When monoclinic PdPt4Fe5(110) surface in No. 10 (4.6 Å slab) is calculated with DFT (PBEsol), the work function is 5.15 eV.

We ran vdW-DF2 on a platinum-for-silicon substitution (Pt_Si) in gupeiite (Fe3Si) (1 out of 8) and found that its density of states within about 0.4 eV of the Fermi energy is 1.020 states/eV per atom, its DOS spin polarization near E_F is -10.50 %, its net μ_spin per cell is 43.49 μB and its maximum site-projected spin moment is 2.491 μB.

When an antimony-for-silicon substitution (Sb_Si) in orthorhombic IrTaSi in No. 62 (1 out of 8) is calculated with vdW-DF-C09 (remark: doubtful: it includes the strain energy of another functional's geometry), the substitution energy E_sub is 3.18 eV.

When a neutral Zn vacancy (next to 3 Se and 1 Te) in Zn4Se3Te in Amm2 (32-atom cell) is calculated with r2SCAN meta-GGA (remark: doubtful: the moment doesn't fit the electron count, so bands are partly filled on this k-mesh), the net μ_spin per cell is 1.115 μB and the maximum site-projected spin moment is 0.255 μB.

We ran rVV10 on a sheet of Pt3NiO8 in R-3m (1 layer) and found that its formation energy per atom is -0.57 eV atom⁻¹.

We ran r2SCAN meta-GGA on tetragonal PtRh2Ru(100) surface in No. 119 (9.5 Å slab) (remark: doubtful) and found that its density of states within about 0.2 eV of the Fermi energy is 1.430 states/eV per atom.

We ran DFT (PBEsol) on a zinc-for-palladium substitution (Zn_Pd) (next to 8 Zr) in tetragonal ordered Hf0.5Zr1.5Pd in No. 99 (1 out of 8) and found that its substitution energy E_sub is 0.99 eV.

We ran DFT (PBEsol) on a (100) film of GaAg2Y8 (~8 Å thick, indexed on the ordered crystal's axes, outermost Ag replaced by Li) and found that its work function is 3.04 eV.

When rhombohedral Bi5InAu6 in No. 155 is calculated with r2SCAN meta-GGA, the cell volume per atom is 25.2 Å3/atom.

When V substituting for Zn (4-fold site) in Zn2Mo3O8 in P63mc (1 in 4) is calculated with HSE06 hybrid DFT (remark: doubtful: the moment doesn't fit the electron count, so bands are partly filled on this k-mesh), the computed widest band gap in the vicinity of the Fermi level is 0.518 eV, the computed HOMO-LUMO gap is 0.000 eV, the net μ_spin per cell is 1.125 μB and the maximum site-projected spin moment is 1.781 μB. In the lab, undoped Zn2Mo3O8 (P63mc) shows a band gap of 1.9 eV.

We ran mBEEF on a neutral selenium vacancy (V_Se) (4-fold site) in triclinic Sn2Ge5Se3Te4 in No. 1 (28-site supercell, all Δμ = 0 relative to the elemental phases) (remark: doubtful: it includes the strain energy of another functional's geometry) and found that its formation energy is 1.64 eV.

We ran DFT (PBEsol) on a neutral zinc vacancy (V_Zn) (next to 3 Cu and 5 Zn) in monoclinic Zn7Cu4La3 in No. 12 (simulation box of 28 atoms) (remark: doubtful: it relaxed to a cell whose proportions differ from the given one's by over 8%) and found that its density of states within about 0.4 eV of the Fermi energy is 0.598 states/eV per atom.